unimolecular rate theory on ωB97M(2)//PBE0-D3(BJ) gives gaseous chd (10 Pa in 100 Pa of N2, chd: 1,3-cyclohexadiene) (remark: the same calculation in ωB97M-V missed its lab check on main-group rates; faster routes may be missing) a log10 of an upper bound on the total one-step unimolecular decomposition rate in s⁻¹ (100 °C) of -27.8, a log10 of an upper bound on the total one-step unimolecular decomposition rate in s⁻¹ (200 °C) of -18.4, a log10 of an upper bound on the total one-step unimolecular decomposition rate in s⁻¹ (300 °C) of -12.3, a log10 of an upper bound on the total one-step unimolecular decomposition rate in s⁻¹ (400 °C) of -7.9 and a temperature at which an upper bound on the total one-step unimolecular decomposition rate reaches 0.01 s⁻¹ of 610 °C.
r2SCAN predicts that an O atom (bonded to 1 In, 1 Ga and 2 Zn; 2.99 Å from the defect) at an O vacancy (charge 0; the missing O was bonded to 3 In and 1 Zn; nearest metals Zn at 1.7 Å, In at 1.8 Å, In at 2.2 Å, In at 2.6 Å and Zn at 3.5 Å) in a-InGaZnO (In:Ga:Zn = 2:1:1) (remark: such values missed their lab check; a learned potential made the glass; the sign means little, as η is near 1) has a quadrupole coupling C_Q of ¹⁷O of 2.61 MHz and a field-gradient asymmetry η of 0.90.
r2SCAN gives interstitial P in HfZrO4 (P21) (an ordered alloy) (remark: the guest may have taken a host atom's site) a Bader charge of the P atom (defect charge -3) of -1.39 e.
ωB97M-V//ωB97X-D3(BJ) predicts that the gas-phase dissociation SiCl2I2⁺ → SiCl2I + I⁺ (remark: not checked against measurements) has a dissociation energy at 0 K of 3.84 eV.
transition-state theory on r²SCAN+rVV10 predicts that the reaction [C5H7O2]* + RuO4 → [C5H7O2]O2RuO2* at a full inhibitor layer of acetylacetone (enol) (bound by Hacac → C5H7O2* + ½ H2; 3.4 per nm²) on clean (100) surface of TiN (in-plane cell area 1.78 nm², pressure of the gas 10 Pa) (remark: not checked against measurements; each molecule is taken to wait as the bound ion; its electronic state is in doubt; the adsorbed precursor is ionized, so this holds only at about one per cell; with estimated vibrations) has a log10 of the prefactor of the reaction from the adsorbed state in s⁻¹ (250 °C) of 11.7 and a log10 of the rate constant of the reaction from the adsorbed state in s⁻¹ (250 °C) of 1.6.
LAK + Boltzmann transport with a constant mean free path predicts that tetragonal BaPtSi$_{3}$ (barium platinum silicide) (No. 107) (after r2SCAN structural relaxation) (remark: not checked against measurements) has a transverse orbital magnetoresistance Δρ/ρ (averaged over three axes, with field times mean free path at 100 T nm) of 1.2 %, a transverse orbital magnetoresistance Δρ/ρ (averaged over three axes, with field times mean free path at 1000 T nm) of 34 %, a longitudinal orbital magnetoresistance Δρ/ρ (averaged over three axes, with field times mean free path at 100 T nm) of 0.57 % and a longitudinal orbital magnetoresistance Δρ/ρ (averaged over three axes, with field times mean free path at 1000 T nm) of 14 %.
RPBE//rev-vdW-DF2 predicts that SiH$_{3}$N(CH$_{3}$)$_{2}$* → N(CH$_{3}$)$_{2}$* + SiH$_{3}$* on Si-terminated NiSi$_{2}$(111) (remark: not checked against measurements) has a reaction energy (each species adsorbed separately) of -0.70 eV.
ωB97M-V/SMD//B3LYP-D4 predicts that the third transition state in the aqueous cleavage of the Si-N bond of Si(NH2)2F-NHSiH3 (a cluster model of silicon nitride) by water (no further explicit waters, etchant at 1 mol/L, associative path; at this point: Si-N breaks) has a Si-N Wiberg bond order (bond to the leaving group) of 0.19, an intrinsic atomic orbital charge on the central Si of 1.80 e and an intrinsic atomic orbital charge on the leaving N of -0.97 e.